elementary step AlFI₂* → AlI₂* + F* at the Al/Rh-terminated (110) surface of RhAl
functional: harmonic transition-state theory on RPBE//rev-vdW-DF2
remark: only an estimate, as no saddle converged
log10 of the reaction probability per gas-surface collision at 300 °C: 0.0

gas-phase dissociative ionization e⁻ + TiMeCl2 → TiMeCl + Cl⁺ + 2 e⁻
functional: B2GP-PLYP-D3(BJ)//ωB97X-D3(BJ)
remark: not checked against measurements
0 K thermochemical limit for the reaction: 17.70 eV

amorphous oxide of Ga and Zn in the atomic ratio 1:2, Zn atom (bonded to 4 O; 3.02 Å from the defect) at an O vacancy holding two H (charge 0; as two H on metals; the missing O was bonded to 2 Ga and 1 Zn; nearest metals Ga at 1.8 Å, Zn at 2.0 Å, Zn at 2.5 Å, Zn at 2.6 Å and Zn at 3.5 Å)
functional: DFT-r2SCAN
remark: not checked against measurements; a learned potential made the glass; includes a lasting rearrangement of the glass; with the core hole its sign may differ
ΔE_B(Zn 1s, initial state) with respect to the pristine-film Zn average: 0.07 eV
initial-state Zn 1s core-level binding energy shift relative to the same atom in the defect-free structure: -0.20 eV

amorphous In-Ga-Zn-O (In:Ga:Zn = 5:1:3), O atom (bonded to 4 In; to 3 In without the defect; 3.73 Å from the defect) at an O vacancy holding one H (charge -1; as H on metal; the missing O was bonded to 3 In and 1 Zn; nearest metals In at 1.9 Å, Zn at 2.3 Å, In at 2.3 Å, In at 2.5 Å and In at 3.7 Å)
functional: LAK on r2SCAN geometries
remark: such values missed their lab check; a learned potential made the glass; it may ionize in a larger cell; metals trap two of the electrons, and in HSE06 such forms are almost never as stable as charge +1
oxygen-17 quadrupolar coupling C_Q: 1.89 MHz

aqueous ZrF₃-OZr(OH)₃ + HF reaction (Zr–O cleavage, ZrO₂ cluster model), plus 3 explicit H2O, etchant conc. 1 M, route beginning with attachment of the incoming group to the metal
functional: ωB97M-V/C-PCM//B3LYP-D4
remark: this method missed its lab check; another path, with a much lower barrier, may be taken instead; the metal has fewer neighbors than in many solids, so may react far more easily than its film; the metal may hold too few waters; ωB97M-V's barriers on metals are below measured ones; forms with a further bridge, which can be much lower, were left out
ΔG‡(25 °C, largest rise from reactants or any earlier minimum): 66.6 kJ/mol
log10 of the reaction rate per bond in 1/s from the Eyring equation at 25 °C with 1 M etchant: 1.1

amorphous HfO2 with 6.7 OH per nm², inhibitor layer of hexamethyldisilazane (bound by SiMe3(NHSiMe3) + H* → SiC3H9* + SiC3H11N), 1.19 nm² cell, 0.8 molecules per nm²
functional: r2SCAN+rVV10
remark: one patch of a glass that a learned potential made; this layer may not form
mean silicon-oxygen bond length to the surface: 1.63 angstrom
mean Bader charge of the largest adsorbed fragment of a molecule: 0.83 e
inhibitor-induced change in the dipole moment of the cell, relative to the uninhibited surface, positive if its positive end points away from the surface: -0.01 e Å

the transition state of the gas-phase silylation Al(C2H5)3 + SiH4 → Al(C2H5)2(SiH3) + C2H6, singlet path
functional: ωB97X-D3(BJ)
distance between the H and C atoms of the bond being made: 1.52 angstrom
Mayer bond order (MBO) of the H–C bond being formed: 0.28

amorphous In-Ga-Zn-O (In:Ga:Zn = 3:2:1), H atom (neighbours Zn at 1.68 Å (which has 4 O); nearest O at 2.27 and 2.62 Å) at interstitial H (charge 0; as H on metal; nearest metals Zn at 1.7 Å, Ga at 2.5 Å, In at 2.8 Å, Ga at 2.9 Å and In at 2.9 Å)
functional: DFT-r2SCAN
remark: a learned potential made the glass; this form is never the stable one in HSE06
isotropic ¹H HFCC: 827 MHz
¹H A-tensor principal value (smallest by absolute value): 826 MHz
¹H hyperfine interaction along the principal axis of second-strongest coupling: 828 MHz
largest-magnitude principal value of the ¹H hyperfine tensor: 829 MHz

cubic carbon (Fd-3m), O(C)-Va(C) complex, charge 0, spin 1, about C3v symmetry, nucleus: C with 4 C at 1.50 to 1.56 Å, 1.5 Å from the atom with the most spin, mean of 6 alike
functional: PBEsol on HSE06 geometries
¹³C Fermi contact term a: -4.94 MHz
¹³C anisotropic hyperfine parameter b (A∥ = a + 2b): 1.13 MHz
site spin magnetisation (Voronoi-cell integration): 0.010 electrons

ZnCl + OH dissociation channel of the isolated ZnCl(OH) molecule
functional: CCSD(T)//ωB97X-D3(BJ)
remark: not checked against measurements
bond dissociation energy (BDE) at 0 K: 4.29 eV

amorphous In-Ga-Zn-O (In:Ga:Zn = 1:1:4), Zn atom (neighbours O at 1.88, 1.91 and 1.93 Å; nearest metal Zn at 2.87 Å; 2.27 Å from the defect) at an O vacancy (charge +1; the missing O was bonded to 4 Zn; nearest metals Zn at 1.9 Å, Zn at 2.1 Å, Zn at 2.3 Å, Zn at 3.1 Å and In at 3.5 Å)
functional: DFT-r2SCAN
remark: not checked against measurements; a learned potential made the glass; the isotropic part lacks core polarization; this form is never the stable one in HSE06
isotropic ⁶⁷Zn hyperfine coupling constant: 8.7 MHz
principal ⁶⁷Zn HFCC (smallest in magnitude): 3.9 MHz
principal value of A(⁶⁷Zn) with the second-largest magnitude: 8.0 MHz
⁶⁷Zn HFC tensor principal value of greatest magnitude: 14.2 MHz

amorphous oxide of In and Ga in the atomic ratio 1:2, Ga atom (bonded to 4 O at 1.82 to 1.84 Å), pristine structure from quench run 1
functional: LAK on r2SCAN geometries
remark: such values missed their lab check; a learned potential made the glass
gallium-71 quadrupolar coupling C_Q: -12.7 MHz